First-principles data

Q: What does harmonic transition-state theory on r2SCAN+rVV10//rev-vdW-DF2 give for the decomposition of SiH3Cl* to SiH3* + Cl* over silicon-terminated TaSi2(10-12) with preadsorbed iodine (6.5 atoms/nm²) (1.53 nm² cell) (remark: the same calculation in rev-vdW-DF2 missed its lab check on clean surfaces' barriers; the surface itself rearranges; the layer rearranges into a higher form than its reference, and a lower one may exist; an adsorbed state may be short-lived; the barrier may be far too high, as the path may not begin at the reactant's lowest pose; the search may have missed a lower arrangement of the layer)?
A: The log10 of the backward rate constant in site⁻¹ s⁻¹ at 300 °C and unit coverages is 5.2.

Q: What does DFT (r2SCAN) give for the (111) surface of SrO (Fm-3m) (17.9 Å slab, relaxed in the 1×1 cell, cut between atomic planes 1.49 Å apart, with Sr outermost on one side and O on the other) (remark: may depend on the slab's thickness)?
A: The work function (on the side cut with Sr outermost) is 3.64 eV and the work function (on the side cut with O outermost) is 6.30 eV.

Task: estimate the RPBE//rev-vdW-DF2 result for the reaction ZrCpCl3(g) + Si2Cl6(g) + 7 H2(g) → ZrSi2(s) + 5/2 C2H4(g) + 9 HCl(g) (remark: this method missed its lab check, putting depositions too far uphill).
Answer: reaction energy (electronic) 6.96 eV, free energy change of the reaction at 200 °C, 1 bar of each gas 5.12 eV, free energy change of the reaction at 300 °C, 1 bar of each gas 4.68 eV and free energy change of the reaction at 400 °C, 1 bar of each gas 4.25 eV

Task: estimate the HSE06 ΔSCF on r2SCAN geometries result for Au(Ti) in tetragonal SrTiO3 (I4/mcm, tetragonal) (charge -3, atom: Sr with 10 O at 2.54 to 3.13 Å and 1 Au at 2.89 Å, 2.9 Å from the defect) (remark: such values missed their lab check, which had only other elements).
Answer: Sr 3d core-electron binding energy shift (ΔCEBE) relative to the pristine lattice -0.37 eV